Simulation summary

HSE06+BSE run on CaTi2O4-type magnesium aluminate, +1.2% biaxial strain in the (001) plane finished: n_BSE(589 nm) = 1.811; vs expt.: unstrained MgAl2O4 (spinel, Fd-3m): refractive index 1.718 (isotropic)
G0W0+BSE run on CaInBr3 in R3m, on the lattice of CaInCl3 finished: n_BSE(589 nm) = 2.113
HSE06+BSE run on Bi2SO5 in P1 finished: n_BSE(589 nm) = 2.433
HSE06+BSE run on SiN2 in #205, -1.2% biaxial strain in the (001) plane finished: n_BSE(589 nm) = 2.292
HSE06+BSE run on sinoite (disilicon dinitride oxide), +2.4% shear strain between [100] and [010] finished: n_BSE(589 nm) = 1.882; vs expt.: unstrained Si2N2O (sinoite, Cmc21): refractive index 1.74 (at 589 nm, least principal value)
HSE06+BSE run on ZnSb2O6 in C2/m, at 20 GPa finished: n_BSE(589 nm) = 2.078
HSE06+BSE run on Al4ZrGeO10 in #38 finished: n_BSE(589 nm) = 1.913
HSE06+BSE run on chalcopyrite silver aluminum sulfide in #122 finished: n_BSE(589 nm) = 2.506; vs expt.: refractive index 2.3 (chalcopyrite)